First-principles data

crystal & symmetry & case & theory & remark & result \\
\hline
Hf3SiO8 & I-42m & holes & HSE06+SOC & - & S (900 K, doping 1e+18 cm⁻³) 854 uV/K; S (900 K, doping 1e+19 cm⁻³) 655 uV/K; S (900 K, doping 1e+20 cm⁻³) 457 uV/K; S (900 K, doping 1e+21 cm⁻³) 260 uV/K \\
C1 Rh3 Tm1 & No. 221 & hole-type charge carriers & DFT-HSE06 & - & S (900 K, doping 1e+18 cm⁻³) 9 uV/K; S (900 K, doping 1e+19 cm⁻³) 10 uV/K; S (900 K, doping 1e+20 cm⁻³) 16 uV/K; S (900 K, doping 1e+21 cm⁻³) 77 uV/K \\
Zn2TiO4 & Imma & electrons & HSE06+SOC & - & S (900 K, doping 1e+18 cm⁻³) -681 uV/K; S (900 K, doping 1e+19 cm⁻³) -483 uV/K; S (900 K, doping 1e+20 cm⁻³) -291 uV/K; S (900 K, doping 1e+21 cm⁻³) -130 uV/K \\
ordered InSb$_{0.5}$P$_{0.5}$ & I$\bar{4}$2d, No. 122 & conduction electrons & HSE06+SOC & - & S (900 K, doping 1e+18 cm⁻³) -276 uV/K; S (900 K, doping 1e+19 cm⁻³) -124 uV/K \\
Ca$_3$WO$_6$ (tricalcium tungstate) & R$\bar{3}$, No. 148 & p-type carriers & HSE06+SOC & The holes are so heavy that they may hop rather than move in bands, which the calculation assumes & S (900 K, doping 1e+18 cm⁻³) 856 uV/K; S (900 K, doping 1e+19 cm⁻³) 658 uV/K; S (900 K, doping 1e+20 cm⁻³) 459 uV/K; S (900 K, doping 1e+21 cm⁻³) 261 uV/K \\
Sr$_3$Sn$_2$O$_7$ & Cmcm, No. 63 & p-type carriers & r²SCAN+SOC & The holes are so heavy that they may hop rather than move in bands, which the calculation assumes & S (900 K, doping 1e+18 cm⁻³) 849 uV/K; S (900 K, doping 1e+19 cm⁻³) 651 uV/K; S (900 K, doping 1e+20 cm⁻³) 452 uV/K; S (900 K, doping 1e+21 cm⁻³) 254 uV/K \\
YCu2ScTe4 & P2/m & holes & r²SCAN+SOC & The undoped crystal's own electrons and holes change the coefficient by 10 μV/K or more up to 10¹⁸ per cm³ at 300 K, up to 10¹⁹ at 600 K and up to 10²⁰ at 900 K, and the second set's often at heavier doping and lower temperature too. Those values hang on the gap, and on giving electrons and holes the same relaxation time. r2SCAN usually makes a gap too narrow. HSE06 gives these bands a gap of 0.49 eV & S (900 K, doping 1e+18 cm⁻³) 55 uV/K; S (900 K, doping 1e+19 cm⁻³) 107 uV/K; S (900 K, doping 1e+20 cm⁻³) 172 uV/K; S (900 K, doping 1e+21 cm⁻³) 64 uV/K \\
Li$_2$AgGe & R$\bar{3}$m, No. 166 & conduction electrons & HSE06+SOC & - & S (900 K, doping 1e+18 cm⁻³) 9 uV/K; S (900 K, doping 1e+19 cm⁻³) 9 uV/K; S (900 K, doping 1e+20 cm⁻³) 9 uV/K; S (900 K, doping 1e+21 cm⁻³) 9 uV/K \\